With r²SCAN+rVV10 on rescaled rev-vdW-DF2 geometries, we obtain for Sn substituting for one Mo atom in the first layer of the Mo(110) surface (remark: the same calculation in rev-vdW-DF2 missed its lab check on pure metals) a substitution energy referenced to solid α-Sn and solid Mo of -1.81 eV and a segregation energy E_seg with respect to the same type of site at a depth of 4.4 Å (negative if this site is favoured) of -2.36 eV.

With HSE06 on r²SCAN geometries, we obtain for a Ga atom (bonded to 5 O; 3.24 Å from the defect) at interstitial H (charge -1; as a hydroxyl; nearest metals Ga at 2.4 Å, Ga at 2.4 Å, Zn at 2.5 Å, In at 3.1 Å and In at 3.2 Å) in amorphous phase of InGaZnO₄ (3 K/ps quench) (remark: such values missed their lab check; a learned potential made the glass; metals trap two of the electrons, and in HSE06 such forms are almost never as stable as charge +1; includes a lasting rearrangement of the glass) a ⁷¹Ga NMR quadrupolar coupling parameter C_Q of 20.9 MHz.

With HSE, we obtain for Rh on Ga's site in CuAu-ordered GaAlAs2 (space group P-4m2) (an ordered alloy) (remark: a charge may not be stable) a most positive stable charge state of 2 e and a lower limit of the stable charge states of -2 e.

Calculations on the gas-phase reaction Ir(iPr-amd)3 → Ir(iPr-amd)2 + iPr-amd (iPr-amd: N,N'-diisopropylacetamidinato) with ωB97M(2)//PBE0-D3(BJ) (remark: not checked against measurements) yield a bond dissociation enthalpy at 298 K of 326.5 kJ/mol.